Simulation summary

NaLi₂Ce₃S₆ (C2/m) | PBEsol | average bond length from Na to its 6 closest atoms 2.837 Å | average bond length from Li to its 6 closest atoms 2.783 Å
Ge₃Si (P-6m2) | HSE06 | theoretical minimum direct energy gap 0.973 eV
CoPtCu₁₀ (C2/m), pressure: 3 GPa | WC | magnetization M 0.10 μ_B/atom
SrMgSi (Pnma) | HSE12 | theoretical VBM–CBM gap 0.51 eV
TaNb₂ (Cmcm) | SCAN+rVV10 | mean atomic volume 17.7 Å3/atom
MgCu2SnSe3Te (Cm) | r²SCAN | ρ_calc 5.182 g/cc | mean nearest-neighbour (NN) spacing 2.485 Å | a 8.369 Å | lattice parameter b 8.342 Å | c-axis lattice parameter 7.149 Å | conventional-cell β 125.4 deg
Pt₄AlGa₃Ge₄ (P-43m), +2% strain along [001], no Poisson relaxation | HSE06 | mean density of states in a window of roughly ±0.4 eV centred on E_F 0.261 states/eV per atom | strain energy 3.431 meV per atom | stress along the uniaxial loading direction (positive for tension) 3.099 GPa
W₃S₂Se₄ (P3m1), with the lattice vectors of Pt₃S₂Se₄ | revTPSS | theoretical VBM–CBM gap 0.00 eV
SZO (SrZrO₃) (R-3c) | PBEsol (remark: without LO-TO splitting) | highest optical phonon frequency at Γ 791 1/cm
WSi (P213), on the lattice of CrSi | vdW-DF3-opt2 | theoretical VBM–CBM gap 0.00 eV
Ba2RuAlO6 (Fm-3m), +1.5% shear strain between [110] and [001] | rev-vdW-DF2 (remark: not the ground state) | theoretical VBM–CBM gap 0.00 eV
ZrMo2O8 (C2/c) | HSE06 | theoretical minimum direct energy gap 4.446 eV
laitakarite (Bi₄Se₂S), pressure: 3 GPa | r²SCAN+D3(BJ) | mean density of states in a window of roughly ±0.2 eV centred on E_F 0.077 states/eV per atom
HfPS (P4/nmm) | PBEsol (remark: doubtful) | product of resistivity and electron mean free path along the c direction 57.83 10⁻¹⁶ Ω m²
In₂AlP₂As (P-3m1) | LDA | mean density of states in a window of roughly ±0.2 eV centred on E_F 0.445 states/eV per atom
chalcopyrite magnesium germanium phosphide | r²SCAN+D3(BJ) | mean atomic volume 21.7 Å3/atom